DFT results

With rev-vdW-DF2, we obtain for TaSnPt2Te8 [P2/m, monoclinic] (-0.75% biaxial strain in the (001) plane) a DOS near EF (about ±0.4 eV) of 0.575 states/eV per atom, an E_strained − E_unstrained of 0.724 meV atom⁻¹ and a mean in-plane stress σ∥ (positive = tensile) of -0.511 GPa.
With r2SCAN meta-GGA, we obtain for PtCoNi2Si8 [Cm, monoclinic] a DOS near EF (about ±0.4 eV) of 0.165 states/eV per atom.
With GGA-PBE, we obtain for CrFePd2P2 [P-62m, hexagonal] a DOS near EF (about ±0.4 eV) of 0.709 states/eV per atom, a spin polarization ratio near the Fermi energy of -34.05 % and a highest spin moment of any atom of 2.623 Bohr magnetons.
With GGA-PBEsol, we obtain for TaNb2N3 [P21/m, monoclinic] a DOS near EF (about ±0.4 eV) of 0.406 states/eV per atom.
With GGA-PBE, we obtain for AlInB2Sb4 [P-4m2] a DOS near EF (about ±0.4 eV) of 0.137 states/eV per atom.
Calculations on NbSb2 (niobium diantimonide) [C2/m, monoclinic] with PBE+SOC yield a DOS near EF (about ±0.4 eV) of 0.264 states/eV per atom.
Calculations on Fe [I4/mmm] with DFT-LDA yield a DOS near EF (about ±0.4 eV) of 1.443 states/eV per atom and a highest spin moment of any atom of 1.257 Bohr magnetons. As measured, Fe (γ, Fm-3m) has an ordered moment of 0.7 μB (for Fe, neutron diffraction).
Calculations on Ta2WReS8 [Pmm2, orthorhombic] with PBE+D3(BJ) yield a DOS near EF (about ±0.4 eV) of 0.218 states/eV per atom.
With GGA-PBEsol, we obtain for SnGeSi [Pmm2] (-1.5% uniaxial strain along [001]) a DOS near EF (about ±0.4 eV) of 0.107 states/eV per atom, an E_strained − E_unstrained of 1.151 meV atom⁻¹ and a uniaxial tensile stress (negative in compression) of -1.008 GPa.
Calculations on In2Al4N5P [P3m1, trigonal] (+1% biaxial strain in the (0001) plane) with GGA-PBEsol yield a DOS near EF (about ±0.4 eV) of 0.041 states/eV per atom, an E_strained − E_unstrained of 2.091 meV atom⁻¹ and a mean in-plane stress σ∥ (positive = tensile) of 2.542 GPa.
Calculations on W2MoN3 [P3m1, trigonal] with GGA-PBE yield a DOS near EF (about ±0.4 eV) of 0.690 states/eV per atom.
Calculations on WSiC2 [P3m1, trigonal] (P3m1 order with 38% unlike pairs) with GGA-PBEsol yield a DOS near EF (about ±0.4 eV) of 0.361 states/eV per atom and an energy relative to the P63mc ordering of -37.47 meV atom⁻¹.